Computed values

crystal & space group & system & theory & remark & result \\
\hline
ScLaPt2Al2 & P-3m1 & - & r2SCAN meta-GGA & without LO-TO splitting & maximum zone-center phonon frequency (no LO-TO splitting) 330 1/cm \\
PtAl4Sn & P4/mmm & - & PET-OMat-S (machine-learned potential) & - & stiffness matrix element C44 12.04 GPa; Poisson's ratio (Voigt–Reuss–Hill average) 0.411; aggregate compressional wave velocity V$_P$ 4.104 km/s; v$_t$ (polycrystal) 1.598 km/s; Debye temperature from elastic wave velocities 198.0 K \\
CaZn2S2Te & P3m1 & - & DFT (PBEsol) & - & effective mass of electrons 0.15 m0 \\
scandium sesquisulfide (Sc$_2$S$_3$) & R$\bar{3}$c & +1.6% biaxial strain in the (11-20) plane & DFT (PBEsol) & without LO-TO splitting & maximum zone-center phonon frequency (no LO-TO splitting) 337 1/cm \\
Ta1 Ti1 W2 & Imm2 & - & DFT (PBEsol) & - & v$_t$ (polycrystal) 2.307 km/s; Debye temperature from elastic wave velocities 305.1 K \\
Pt10InGa & C2/m & - & optB86b-vdW & doubtful: it includes the strain energy of another functional's geometry & E$_f$ -0.24 eV atom⁻¹ \\
Ag1 Au5 & P$\bar{6}$2m & +1.5% shear strain between [0001] and [11-20] & DFT (PBEsol) & without LO-TO splitting & maximum zone-center phonon frequency (no LO-TO splitting) 155 1/cm \\
Ca1 Ga4 Y1 Zn2 & Amm2 & - & r2SCAN meta-GGA & - & density of states within about 0.2 eV of the Fermi energy 0.338 states/eV per atom \\
ZrTa3Si3GeTe4 & Cm & - & DFT (PBEsol) & - & density of states within about 0.4 eV of the Fermi energy 0.400 states/eV per atom \\
ScInO2 & P63/mmc & - & HSE06 hybrid DFT & - & V/N 14.0 Å3/atom \\
FeAuF6 & R-3 & - & PBE0 & - & calculated E$_g$ 3.38 eV \\
CaYPtGa & Amm2 & - & r2SCAN meta-GGA & - & electron-phonon resistivity at 300 K 58.7 μΩ cm \\
ordered Sr$_{0.5}$Ca$_{0.5}$Mn$_2$P$_2$ & Cmmm & - & DFT (PBEsol) & - & theoretical density 5.043 g/cm3; average nearest-neighbor distance 2.398 angstrom; cell parameter a 5.351 angstrom; lattice constant b 10.84 angstrom; length of lattice vector c 5.352 angstrom; average nearest-neighbor distance around Ca (CN = 16) 3.191 angstrom \\
Al1 O1 Sc3 & P6$_3$/mmc & - & MACE-MPA-0 (machine-learned potential) & - & V/N 17.3 Å3/atom \\
ordered Hg$_{0.25}$Mg$_{0.75}$S$_{0.25}$Te$_{0.75}$ & P3m1 & - & DFT (PBEsol) & - & V/N 30.7 Å3/atom \\
C1 N2 Ta2 Ti1 & P$\bar{3}$m1 & - & PET-OMAD-S (machine-learned potential) & - & lowest optical-branch frequency at the BZ center (negative for an imaginary mode) 104.0 1/cm \\